formula & system & functional & remark & net Ir loading per cycle at T = 300 °C [atoms/nm²] \\
\hline
thermal ALD of Ir on Ir(111) from Ir(EtCp)(CO)2, then CH3CH2OH & doses: 10 Pa for 2 s then 100 Pa for 10 s, with 5 s purges & a mean-field microkinetic model on rev-vdW-DF2 (worse than guessing on published processes) & this model missed its lab check; the precursor already loosens a ligand as it lands; the model has no sink for the precursor's carbon, so any that stays limits growth; by-products leave only because the model's crowding weakens their binding; self-limited growth, with solid C favoured; growth that counts as self-limited may still rise with the dose & 3.6 \\